Computed values

1. Cs2PdS2 (Immm): r²SCAN+rVV10 ρ 5.08 g cm⁻³, energy above the convex hull of competing phases -42 meV atom⁻¹, atomization energy per atom 3.52 eV/atom
2. RuTcBr6 (P-31m): r²SCAN+rVV10 ρ 5.17 g cm⁻³, energy above the convex hull of competing phases -4 meV atom⁻¹, atomization energy per atom 3.27 eV/atom
3. KTlCl4 (I4_1/a): r²SCAN+rVV10 ρ 3.62 g cm⁻³, energy above the convex hull of competing phases -13 meV atom⁻¹, atomization energy per atom 2.84 eV/atom
4. D022 NbNi3: PBE ρ 9.00 g cm⁻³, energy above the convex hull of competing phases 7 meV atom⁻¹, atomization energy per atom 5.62 eV/atom, DOS at EF 0.42 per eV per atom